Y3Zr2TaN6 [C2/m] | DFT (r2SCAN) | electrons per atom (filled shells, N 2p): 4.1 | band centre from the Fermi level (filled shells, N 2p): -4.78 eV
Y2RhAl3 [R-3m] | DFT (r2SCAN) | electrons per atom (filled shells, Y 4d): 2.1 | band centre from the Fermi level (filled shells, Y 4d): -2.09 eV | electrons per atom (filled shells, Rh 4d): 8.4 | band centre from the Fermi level (filled shells, Rh 4d): -2.50 eV | electrons per atom (filled shells, Al 3p): 2.3 | band centre from the Fermi level (filled shells, Al 3p): -2.93 eV
CaMg4Rh2 [P42/mnm] | DFT (r2SCAN) | electrons per atom (filled shells, Rh 4d): 9.1 | band centre from the Fermi level (filled shells, Rh 4d): -1.81 eV
RuAl5 [P-62m] | DFT (r2SCAN) | electrons per atom (filled shells, Ru 4d): 7.6 | band centre from the Fermi level (filled shells, Ru 4d): -3.22 eV | electrons per atom (filled shells, Al 3p): 2.1 | band centre from the Fermi level (filled shells, Al 3p): -5.02 eV
NbV3W [C2/m] | DFT (r2SCAN) | electrons per atom (filled shells, Nb 4d): 4.4 | band centre from the Fermi level (filled shells, Nb 4d): -1.93 eV | electrons per atom (filled shells, V 3d): 3.9 | band centre from the Fermi level (filled shells, V 3d): -1.44 eV | electrons per atom (filled shells, W 5d): 5.1 | band centre from the Fermi level (filled shells, W 5d): -2.19 eV
ThRhGa [P-62m] | DFT (r2SCAN) | electrons per atom (filled shells, Ga 4s): 1.1 | band centre from the Fermi level (filled shells, Ga 4s): -6.44 eV | electrons per atom (filled shells, Ga 4p): 2.0 | band centre from the Fermi level (filled shells, Ga 4p): -2.56 eV
Mg8Ag2Sn [C2/m] | DFT (r2SCAN) | electrons per atom (filled shells, Ag 4d): 9.9 | band centre from the Fermi level (filled shells, Ag 4d): -5.61 eV | electrons per atom (filled shells, Sn 5s): 1.8 | band centre from the Fermi level (filled shells, Sn 5s): -7.55 eV | electrons per atom (filled shells, Sn 5p): 4.2 | band centre from the Fermi level (filled shells, Sn 5p): -2.73 eV
Li2BaNpF8 [C2] | r2SCAN+U | electrons per atom (filled shells, F 2p): 5.6 | band centre from the valence band top (filled shells, F 2p): -3.20 eV
ZnAl2Se2S2 [Pm] | DFT (r2SCAN) | electrons per atom (filled shells, Zn 3d): 10 | band centre from the valence band top (filled shells, Zn 3d): -6.89 eV | electrons per atom (filled shells, Al 3p): 1.6 | electrons per atom (filled shells, Se 4p): 4.8 | band centre from the valence band top (filled shells, Se 4p): -2.92 eV | electrons per atom (filled shells, S 3p): 4.8
Zr5TiZn6 [Cmmm] | DFT (r2SCAN) | electrons per atom (filled shells, Zr 4d): 3.6 | band centre from the Fermi level (filled shells, Zr 4d): -1.75 eV | electrons per atom (filled shells, Ti 3d): 3.1 | band centre from the Fermi level (filled shells, Ti 3d): -1.31 eV | electrons per atom (filled shells, Zn 3d): 9.9 | band centre from the Fermi level (filled shells, Zn 3d): -7.31 eV
Ba8RhPdAu2 [P2/m] | DFT (r2SCAN) | electrons per atom (filled shells, Ba 5p): 6.0 | band centre from the Fermi level (filled shells, Ba 5p): -14.35 eV | electrons per atom (filled shells, Rh 4d): 9.1 | band centre from the Fermi level (filled shells, Rh 4d): -1.80 eV | electrons per atom (filled shells, Pd 4d): 9.7 | band centre from the Fermi level (filled shells, Pd 4d): -2.88 eV
BaEu2Si3O10 [P21/m] | DFT (r2SCAN) | electrons per atom (filled shells, Ba 5p): 5.9 | band centre from the valence band top (filled shells, Ba 5p): -10.76 eV | electrons per atom (filled shells, Eu 5d): 1.1 | band centre from the valence band top (filled shells, Eu 5d): -3.20 eV | electrons per atom (filled shells, Eu 4f): 6.2 | band centre from the valence band top (filled shells, Eu 4f): -0.91 eV
HfNiPdIn [F-43m] | DFT (r2SCAN) | electrons per atom (filled shells, In 5s): 1.1 | band centre from the Fermi level (filled shells, In 5s): -6.75 eV | electrons per atom (filled shells, In 5p): 2.6 | band centre from the Fermi level (filled shells, In 5p): -3.31 eV
ScRu4Sn6 [I-42m] | DFT (r2SCAN) | electrons per atom (filled shells, Sc 3d): 1.6 | band centre from the Fermi level (filled shells, Sc 3d): -1.46 eV | electrons per atom (filled shells, Ru 4d): 7.6 | band centre from the Fermi level (filled shells, Ru 4d): -1.90 eV | electrons per atom (filled shells, Sn 5s): 1.4 | band centre from the Fermi level (filled shells, Sn 5s): -7.20 eV
NiSnTaO6 [P42nm] | r2SCAN+U | electrons per atom (filled shells, Ta 5d): 2.3 | band centre from the valence band top (filled shells, Ta 5d): -4.19 eV | electrons per atom (filled shells, O 2p): 5.0 | band centre from the valence band top (filled shells, O 2p): -2.99 eV
Sr2NiAl4Ge2 [I4/mmm] | DFT (r2SCAN) | electrons per atom (filled shells, Ni 3d): 8.9 | band centre from the Fermi level (filled shells, Ni 3d): -2.79 eV | electrons per atom (filled shells, Al 3p): 2.2 | band centre from the Fermi level (filled shells, Al 3p): -4.08 eV | electrons per atom (filled shells, Ge 4s): 1.5 | band centre from the Fermi level (filled shells, Ge 4s): -8.72 eV
Sr2Cu3Si2 [C2/m] | DFT (r2SCAN) | electrons per atom (filled shells, Cu 3d): 9.7 | band centre from the Fermi level (filled shells, Cu 3d): -3.54 eV | electrons per atom (filled shells, Si 3p): 3.7 | band centre from the Fermi level (filled shells, Si 3p): -3.08 eV
Rb4ZrO4 [P-1] | DFT (r2SCAN) | electrons per atom (filled shells, Rb 4p): 6.0 | band centre from the valence band top (filled shells, Rb 4p): -9.85 eV | electrons per atom (filled shells, Zr 4d): 2.1 | band centre from the valence band top (filled shells, Zr 4d): -1.43 eV | electrons per atom (filled shells, O 2p): 5.1 | band centre from the valence band top (filled shells, O 2p): -0.76 eV
CrVO4 [C2/m] | r2SCAN+U | electrons per atom (filled shells, Cr 3d): 4.0 | band centre from the valence band top (filled shells, Cr 3d): -2.69 eV | electrons per atom (filled shells, V 3d): 2.9 | band centre from the valence band top (filled shells, V 3d): -4.65 eV | electrons per atom (filled shells, O 2p): 4.8 | band centre from the valence band top (filled shells, O 2p): -3.93 eV
CmPdCuSi2 [I-4m2] | DFT (r2SCAN) | electrons per atom (filled shells, Cu 3d): 9.7 | band centre from the Fermi level (filled shells, Cu 3d): -3.48 eV | electrons per atom (filled shells, Si 3p): 3.0 | band centre from the Fermi level (filled shells, Si 3p): -3.48 eV
Ga3Sn [Cmcm] | DFT (r2SCAN) | electrons per atom (filled shells, Ga 4s): 1.3 | band centre from the Fermi level (filled shells, Ga 4s): -5.46 eV | electrons per atom (filled shells, Ga 4p): 1.8 | band centre from the Fermi level (filled shells, Ga 4p): -4.11 eV | electrons per atom (filled shells, Sn 5s): 1.5 | band centre from the Fermi level (filled shells, Sn 5s): -6.43 eV
RbKCO3 [C2/c] | DFT (r2SCAN) | electrons per atom (filled shells, Rb 4p): 6.0 | band centre from the valence band top (filled shells, Rb 4p): -9.57 eV | electrons per atom (filled shells, K 3p): 6.0 | band centre from the valence band top (filled shells, K 3p): -12.42 eV | electrons per atom (filled shells, C 2p): 1.4 | band centre from the valence band top (filled shells, C 2p): -5.68 eV
Ba2Sr3InGa5 [P-6m2] | DFT (r2SCAN) | electrons per atom (filled shells, Ga 4s): 1.3 | band centre from the Fermi level (filled shells, Ga 4s): -5.97 eV | electrons per atom (filled shells, Ga 4p): 2.5 | band centre from the Fermi level (filled shells, Ga 4p): -2.50 eV
trieuropium tetrasulfide [I-43d] | DFT (r2SCAN) | electrons per atom (filled shells, Eu 5d): 1.6 | electrons per atom (filled shells, Eu 4f): 6.6 | band centre from the Fermi level (filled shells, Eu 4f): -0.52 eV | electrons per atom (filled shells, S 3p): 4.6 | band centre from the Fermi level (filled shells, S 3p): -2.23 eV
Ti2Pd8Au [C2/m] | DFT (r2SCAN) | electrons per atom (filled shells, Ti 3d): 2.6 | band centre from the Fermi level (filled shells, Ti 3d): -2.77 eV | electrons per atom (filled shells, Pd 4d): 9.3 | band centre from the Fermi level (filled shells, Pd 4d): -3.10 eV | electrons per atom (filled shells, Au 5d): 9.7 | band centre from the Fermi level (filled shells, Au 5d): -4.28 eV
BaAuSn4 [Cmcm] | DFT (r2SCAN) | electrons per atom (filled shells, Sn 5p): 2.7 | band centre from the Fermi level (filled shells, Sn 5p): -2.61 eV
ScZnGa6 [Cmmm] | DFT (r2SCAN) | electrons per atom (filled shells, Sc 3d): 2.1 | band centre from the Fermi level (filled shells, Sc 3d): -2.27 eV | electrons per atom (filled shells, Zn 3d): 9.9 | band centre from the Fermi level (filled shells, Zn 3d): -7.92 eV | electrons per atom (filled shells, Ga 4s): 1.2 | band centre from the Fermi level (filled shells, Ga 4s): -6.06 eV
Mn4AuZnN2 [Amm2] | DFT (r2SCAN) | electrons per atom (filled shells, Mn 3d): 5.5 | band centre from the Fermi level (filled shells, Mn 3d): -3.22 eV | electrons per atom (filled shells, Au 5d): 9.7 | band centre from the Fermi level (filled shells, Au 5d): -4.90 eV | electrons per atom (filled shells, Zn 3d): 10 | band centre from the Fermi level (filled shells, Zn 3d): -7.43 eV
Y2ZrGe2 [P4/mbm] | DFT (r2SCAN) | electrons per atom (filled shells, Y 4d): 2.1 | band centre from the Fermi level (filled shells, Y 4d): -1.93 eV | electrons per atom (filled shells, Zr 4d): 3.0 | band centre from the Fermi level (filled shells, Zr 4d): -1.28 eV | electrons per atom (filled shells, Ge 4s): 1.3 | band centre from the Fermi level (filled shells, Ge 4s): -8.60 eV
Rb2AuBi [Cmcm] | r2SCAN+rVV10 | electrons per atom (filled shells, Rb 4p): 6.0 | band centre from the valence band top (filled shells, Rb 4p): -12.20 eV | electrons per atom (filled shells, Au 5d): 9.8 | band centre from the valence band top (filled shells, Au 5d): -3.57 eV | electrons per atom (filled shells, Bi 6s): 1.8 | band centre from the valence band top (filled shells, Bi 6s): -10.10 eV
HgCd2 [I4/mmm] | DFT (r2SCAN) | electrons per atom (filled shells, Hg 5d): 10 | band centre from the Fermi level (filled shells, Hg 5d): -7.57 eV | electrons per atom (filled shells, Cd 4d): 10 | band centre from the Fermi level (filled shells, Cd 4d): -9.39 eV
lanarkite (dilead oxide sulfate) | DFT (r2SCAN) | electrons per atom (filled shells, Pb 6s): 1.8 | band centre from the valence band top (filled shells, Pb 6s): -5.15 eV | electrons per atom (filled shells, Pb 6p): 0.9 | band centre from the valence band top (filled shells, Pb 6p): -2.95 eV | electrons per atom (filled shells, S 3p): 1.2 | band centre from the valence band top (filled shells, S 3p): -6.55 eV